Simulation summary

| crystal | symmetry | case | theory | remark | result |
|---|---|---|---|---|---|
| C4H20Cl6Ir2O6 | P-1 | at 4 GPa | HSE06+D3 | - | theoretical band gap 3.76 eV |
| Mn2IrCo2PdGa2 | P-4m2 | - | DFT (r2SCAN) | - | reflectance at 589 nm 49.72 %; refractive index at 193 nm 1.683; extinction coefficient at 193 nm 1.998 |
| LaC2 (lanthanum carbide) | Fm-3m | - | MACE-MPA-0 (machine-learned potential) | - | elastic constant C11 34.30 GPa; elastic constant C12 63.34 GPa; elastic constant C44 -177.2 GPa |
| Ti2Fe2Co2AlGa | P-4m2 | - | RPA@r2SCAN | - | energy of formation -0.48 eV per atom |
| intermetallic CrCo5 | P-62m | - | DFT-PBEsol | doubtful | net moment 0.64 μB per atom |
| PbSiC2 | Pmm2 | - | LAK | doubtful | mean Fermi velocity 7.215 10⁵ m/s |
| Sr2TeSeV4O16 | C2/m | uniaxial strain ε = +0.5% along [100] | DFT-PBEsol | doubtful | hole mass (harmonic mean over directions) 3.025 m_e |
| zinc-blende CdSe | - | uniaxial strain ε = +0.75% along [111] | PET-OMAD-S (machine-learned potential) | - | energy relative to the unstrained cell 0.288 meV/atom; uniaxial stress, positive in tension 0.431 GPa |